DFT (PBEsol) gives ZrCu4Cd (space group F-43m) a formation energy of -0.18 eV atom⁻¹.

r2SCAN+rVV10 predicts that MnWS2Se2 (space group P-3m1) has a formation energy of -0.60 eV atom⁻¹.

TM predicts that HgSbAs (space group C2/m) (remark: doubtful: it includes the strain energy of another functional's geometry) has a formation energy of 0.10 eV atom⁻¹.

DFT (PBEsol) gives In2Al6N4Sb3As (space group Cm) a formation energy of -0.35 eV atom⁻¹.